DFT results

monoclinic hafnium oxide (No. 14), nearest-neighbor Nb(Hf)–In(Hf) pair, charge +1, spin 1/2, about C1 symmetry, nucleus: Nb with 7 O at 1.88 to 2.26 Å, part of the defect, 3.75 Å from the atom with the most spin
functional: PBEsol on HSE06 geometries
Voronoi atomic spin population ρ: -0.003 electrons

4H-silicon carbide, nearest-neighbor O(C)–C(Si) pair, 4H polytype, charge +1, spin 1/2, on the hexagonal site of C and the quasi-cubic site of Si, about Cs symmetry, nucleus: Si with 4 C at 1.88 to 1.91 Å, 2.68 Å from the atom with the most spin
functional: DD-PBE0 on HSE06 geometries
Voronoi atomic spin population ρ: 0.036 electrons